3 ML film of MoS$_2$ with layer sequence (AbA)(BcB)(CaC), site order: bottom to top, uppercase = anion / r2SCAN+rVV10 / a (constrained to the monolayer lattice constant a$_{ML}$): 3.171 Å / ΔV (top vacuum − bottom vacuum): -110.2 mV / vertical 2D polarization (up is positive): -0.976 pC/m
R-stacked bilayer WSe$_2$ sliding from the AbA BcB to the AbA CaC configuration, 4 GPa pressure applied perpendicular to the layers, first letter is the lowest site, anion sites in capitals / optB86b-vdW (remark: not checked against measurements) / a (constrained to the monolayer lattice constant a$_{ML}$): 3.297 Å / shift in the vacuum electrostatic potential step, Δ(V$_{above}$ − V$_{below}$): 193.9 mV / 2D switchable OOP polarization (half the absolute change in dipole moment per area): 0.858 pC/m / 2D elastic stiffness c$_{11}$ (single layer): 125.7 N/m / 2D elastic stiffness c$_{12}$ (single layer): 22.8 N/m